Formula	Case	Theory	Remark	Transition level above valence band of 4H-SiC (-1/-2) [eV]
O vacancy with added NH near the interface of SiO2 on the polar faces of 4H-SiC	depth 0.7 Å in a-SiO2 from interface 2, on C-face 4H-SiC (000-1)	r²SCAN	one site in one model; a metastable level in HSE06; its rebonding leaves an atom further out short of a bond; the same calculation in HSE06 missed its lab check	2.60